## ordered GaSe₀.₅S₀.₅ (space group P6̄m2, No. 187), Si_Ga (next to 1 Ga and 3 Se), site fraction 1/16
LDA results
remark: doubtful: it includes the strain energy of another functional's geometry
ΔE_sub: 1.55 eV

## Si₂GeN₄ (space group P2₁/m, No. 11), C_N (site 2 of 4), site fraction 1/16
r2SCAN results
remark: doubtful: it includes the strain energy of another functional's geometry
ΔE_sub: 3.15 eV

## Ga₃AsSb₂ (space group Cm, No. 8), Zn_Ga (next to 2 As and 2 Sb), site fraction 1/15
PBE+D3(BJ) results
ΔE_sub: 0.43 eV

## Li2FeCoP2 (space group P-4m2), Cu substituting for Li, 1 in 8
SevenNet-l3i5 (machine-learned potential) results
ΔE_sub: 0.93 eV

## In₂GaAl₃N₆ (space group P3m1, No. 156), S_N (site 4 of 6), site fraction 1/18
r2SCAN results
remark: doubtful
ΔE_sub: 1.98 eV

## Be₂₄HfMn (space group C2/m, No. 12), Ge_Be (site 5 of 10), site fraction 1/24
PBE results
ΔE_sub: 0.89 eV

## ordered Ga₀.₂Al₀.₈Sb (space group Cm, No. 8), Te_Sb (next to 4 Al), site fraction 1/15
PBE results
remark: doubtful: it includes the strain energy of another functional's geometry
ΔE_sub: 0.45 eV

## Hf₂Sn₂Se₃S₅ (space group P1, No. 1), As_S (site 1 of 5), site fraction 1/10
PBE+D3(BJ) results
ΔE_sub: 2.69 eV

## ordered Ga₀.₅Al₀.₅P (space group Pmc2₁, No. 26), C_P (site 1 of 2), site fraction 1/16
r2SCAN results
ΔE_sub: 2.72 eV

## HfSiO₄ (space group Cmmm, No. 65), Zr_Hf, site fraction 1/4
PET-OMAD-S (machine-learned potential) results
ΔE_sub: 0.43 eV

## CsBi₂ (space group Fd3̄m, No. 227), Ge_Bi, site fraction 1/16
PET-OMAD-S (machine-learned potential) results
ΔE_sub: 0.81 eV

## ZnSnP2 (space group P-4m2), Ge substituting for P, 1 in 16
PBEsol+D3(BJ) results
remark: doubtful: it includes the strain energy of another functional's geometry
ΔE_sub: 1.14 eV